Calculated properties

the reaction of adsorbed HI with adsorbed O to give adsorbed OH and adsorbed I on the Al-terminated (100) surface of NiAl was studied in harmonic transition-state theory on RPBE//rev-vdW-DF2 (remark: probably too high; no saddle, as the path falls straight to the products), where its log10 kb (s⁻¹ per site, unit coverages) at 300 °C equals -1.2.
A vacancy on the gallium sublattice adjacent to tellurium on the arsenic site (V_Ga–Te_As) in zinc blende gallium(III) arsenide (charge 0, spin 1, about C3v symmetry, nucleus: Ga with 4 As at 2.45 to 2.46 Å, 4.85 Å from the atom with the most spin, mean of 3 alike) was studied in r2SCAN on HSE06 geometries (remark: the ground state is unsure; probably depends on the cell's size; the isotropic part lacks core polarization; in a test radical the isotropic part was over 25% off the all-electron value), where its A_iso(⁶⁹Ga) equals -6.49 MHz and its axial hyperfine coupling constant b of ⁶⁹Ga (with A∥ = a + 2b) equals 0.22 MHz.
Within r2SCAN with semicore states, a Ga atom (bonded to 4 O at 1.84 to 1.87 Å) in amorphous In-Ga-Zn oxide (In:Ga:Zn = 1:1:4) (defect-free, quenched sample 5) (remark: such values missed their lab check; a learned potential made the glass; the sign means little, as η is near 1) is found to have a nuclear quadrupole coupling constant C_Q of ⁷¹Ga of 5.4 MHz.
Within DFT (r2SCAN), a Ga atom (bonded to 4 O; 2.89 Å from the defect) at an O vacancy with one H 2.6 Å away (charge -1; as H on metal; the missing O was bonded to 1 In and 2 Ga; the metals nearest to the vacant site are Ga at 1.4 Å, In at 1.9 Å, Ga at 2.1 Å, Zn at 3.1 Å and Ga at 3.4 Å) in amorphous multicomponent oxide with In, Ga and Zn cations in a mole ratio of 1:4:1 (remark: such values missed their lab check; a learned potential made the glass; metals trap two of the electrons, and in HSE06 such forms are almost never as stable as charge +1) is found to have a nuclear quadrupole coupling constant C_Q of ⁷¹Ga of 15.5 MHz and an asymmetry ηQ of the quadrupole coupling tensor of 0.69.
Within RPBE, diffusion of Cl along the fcc Cu Σ5 (210)[001] symmetric tilt GB (remark: the same calculation in r2SCAN missed its lab check) is found to have an E_seg relative to the most stable bulk Cu site (negative = bound) of -1.20 eV.
Within ωB97M-V/C-PCM//B3LYP-D4, the aqueous cleavage of the Ga-O bond of Ga(OH)2(H2O)-OIn(OH)2(H2O) (a cluster model of an oxide of In, Ga, Zn or Sn, such as IGZO or ITO) by oxalic acid (3 further explicit waters, etchant at 1 mol/L, a path on which the metal first binds the new group) (remark: this method missed its lab check; includes the metal's uptake of water; the metal may hold too few waters; forms with a further bridge, which can be much lower, were left out) is found to have a free energy of the pre-reaction complex with respect to the isolated reactants at 25 °C of -22.9 kJ mol⁻¹, a ΔG‡(TS1) vs. separated reactants (Ga–O formation, 25 °C) of -39.9 kJ mol⁻¹, a ΔG of the intermediate vs. separated reactants (bond intact, new ligand other than H2O on the metal, 25 °C) of -75.9 kJ mol⁻¹, a Gibbs free energy change ΔG on going from the separated reactants to the second TS (Ga–O scission) at 25 °C of -25.8 kJ mol⁻¹ and a free energy of the product complex with respect to the isolated reactants at 25 °C of -30.9 kJ mol⁻¹.
Within PBEsol ΔSCF on HSE06 geometries, an Al atom (bonded to 3 N at 1.85 to 1.86 Å; 2.0 Å from the defect's centre; 6.1 Å into the Al0.25Ga0.75N from the interface at the N face (000-1) of GaN) at an N vacancy (charge +1; 6.1 Å into the Al0.25Ga0.75N from the interface at the Ga face (0001) of GaN) in a stack of pseudomorphic Al0.25Ga0.75N on GaN(0001) (remark: atoms' shifts narrowly missed their lab check; one small model of the interface; the alloy is an ordered stand-in; the frozen core made Al's shifts 12% off in test molecules) is found to have an Al 2p binding energy minus its average over interior sites of the Al0.25Ga0.75N without the defect of 0.72 eV, an initial-state component of the Al 2p binding-energy shift, referenced to the average peak position inside the pristine Al0.25Ga0.75N of 1.06 eV and a screening contribution to the Al 2p core-level shift, referenced to the average inside the Al0.25Ga0.75N without the defect of -0.34 eV.
Within DFT (r2SCAN), Ca at the Σ7 (321)/[-111] symmetric tilt GB in bcc Mo (one solute atom per 0.93 nm²) (remark: this method missed its lab check) is found to have a lowest segregation energy, referenced to a substitutional site in bulk Mo (negative values favour segregation) of -1.78 eV.
Within DFT (r2SCAN), an O atom (bonded to 2 In and 1 Zn; 3.33 Å from the defect) at two interstitial H from a split H2 (charge 0; as one H on metal and a hydroxyl; the metals nearest to either H are Zn at 1.6 Å, In at 2.7 Å, In at 2.8 Å, Zn at 2.8 Å and In at 3.1 Å) in amorphous In-Ga-Zn oxide (In:Ga:Zn = 2:1:2) (remark: such values missed their lab check; a learned potential made the glass) is found to have a ¹⁷O quadrupole coupling constant (C_Q) of 5.85 MHz and an asymmetry ηQ of the quadrupole coupling tensor of 0.68.
Within r2SCAN+rVV10, the reaction Ga-O + H2 → Ga-H + H-O of one molecule with one Ga-O bond in Ga2O3 glass (at one 1.79 Å bond picked for a low transition state, with the attacked Ga bonded to 4 O, and the leaving O to 2 Ga at an angle of 103° to the bond) (remark: a learned potential made the glass) is found to have a calculated Eg(Γ) before the molecule arrives of 2.60 eV and a calculated cell bandgap at the Γ point with the molecule adjacent, prior to reaction of 2.57 eV.
a single Ti adatom on monolayer h-BN under 1.5% of biaxial tension was studied in r2SCAN+rVV10, where its shortest distance to an N atom at the most stable adsorption site equals 2.48 Å, its Δz from the clean surface's topmost atom, at the most stable binding site equals 2.03 Å, its Bader charge at the preferred adsorption site equals 0.40 e and its absolute Hirshfeld spin moment of the adatom at its most stable site equals 3.20 Bohr magnetons.
Zirconium on the iridium site (Zr_Ir) in iridium dioxide [P4_2/mnm] was studied in optB86b-vdW on r2SCAN geometries (remark: not checked against measurements), where its dissolution energy of Zr with elemental bulk Zr and Ir as reference states equals -6.83 eV.